{"formula": "a-InGaZnO4 obtained at a quenching rate of 270 K ps⁻¹", "case": "In atom (neighbours O at 2.04, 2.08, 2.15, 2.19 and 2.28 Å; nearest metal Ga at 2.93 Å; 3.85 Å from the defect) at interstitial H (charge 0; as H on metal; nearest metals Zn at 1.8 Å, Ga at 2.3 Å, Zn at 2.4 Å, Ga at 2.5 Å and Ga at 3.3 Å)", "xc": "HSE06 on r²SCAN geometries", "remark": "a learned potential made the glass; the structure isn't a minimum in HSE06; this form is never the stable one in HSE06", "spin-up minus spin-down s-electron count in the atomic PAW sphere [electrons]": 0.001, "p-orbital spin population in the atom's PAW sphere [electrons]": 0.000, "d-projected spin population within the atomic PAW sphere [electrons]": 0.001}